## gas-phase reaction Ba(OEt)2 → Ba(OH)(OEt) + C2H4
transition-state theory on CCSD(T)//PBE0-D3(BJ) results
remark: not checked against measurements
log10 k∞ (s⁻¹) at 200 °C: -14.1
log10 k∞ (s⁻¹) at 300 °C: -9.3
log10 k∞ (s⁻¹) at 400 °C: -5.9